formula  symmetry  method  resistivity at 300 K [μΩ cm]
Os₂PtSc₂Ta₂  I4/mmm  PBEsol  16.0